DFT results

With r²SCAN+rVV10 with HSE06 band edges, we obtain for P63/mmc BN(0001) on Pmc21 InGaN2(010) [wurtzite (10-10)] a valence band step from InGaN$_{2}$ to BN of -0.497 eV and a conduction band step from InGaN$_{2}$ to BN of 3.43 eV. With r²SCAN+rVV10 with HSE06 band edges, we obtain for the cubic CaF$_{2}$ (110)/tetragonal Bi$_{2}$O$_{2}$Se (103) heterojunction, coincidence cell 3 a valence band step from Bi$_{2}$O$_{2}$Se to CaF$_{2}$ of -4.28 eV and a conduction band step from Bi$_{2}$O$_{2}$Se to CaF$_{2}$ of 4.27 eV. Calculations on Fm-3m NaCl(100) on P4/nmm TmOI(001), fit 2 with r²SCAN+rVV10 with HSE06 band edges (remark: 4f levels left out) yield a valence band step from TmOI to NaCl of -1.02 eV and a conduction band step from TmOI to NaCl of 1.65 eV. With r²SCAN+rVV10 with HSE06 band edges, we obtain for the cubic AlAs (110)/trigonal Cs$_{2}$PtC$_{2}$ (10$\bar{1}$0) heterojunction a valence band step from Cs$_{2}$PtC$_{2}$ to AlAs of -1.33 eV and a conduction band step from Cs$_{2}$PtC$_{2}$ to AlAs of -0.864 eV.